Computed values

compound	space group	system	functional	remark	defect formation energy [eV]
cubic Li2 Y1	Fd-3m, no. 227	neutral vacancy on the Li sublattice, 24-atom cell, Y-rich	r2SCAN	doubtful: it includes the strain energy of another functional's geometry	0.94
Bi3SbSe2Te4	-	neutral Te-on-Bi antisite (site 2 of 3) in a sheet, 20-atom cell, from the pure elements	SevenNet-0+D3(BJ) (machine-learned potential)	-	1.04